{"compound": "regular C-C bond near the SiO2/4H-SiC interface (polar faces, model 4)", "system": "1.1 Å into the 4H-SiC from interface 1, the Si face, (0001), of 4H-SiC against SiO2, at a site bonded to 1 C + 3 Si", "method": "HSE06", "remark": "one site in one model; a metastable level; the defect moves or rebonds away from this site; this method missed its lab check", "ε_vert(+2 → +1) − E_VBM of 4H-SiC [eV]": 1.56, "reorganisation energy released in charge state +1 after vertical charge transition from +2 [eV]": 0.48, "ε_vert(+1 → +2) − E_VBM of 4H-SiC [eV]": 0.49, "reorganisation energy released in charge state +2 after vertical charge transition from +1 [eV]": 0.58, "total mass-weighted displacement, +2/+1 [amu^½ Å]": 0.9}